crystal & method & activation entropy at 298 K and 1 bar (from separated reactants, singlet path) [J/(mol K)] & zero-point contribution to the activation enthalpy (from separated reactants, singlet path) [kJ/mol] \\
\hline
gas-phase protolysis WHCp2I + HI → WCp2I2 + H2 & ωB97X-D3(BJ) & -135.4 & 2.1 \\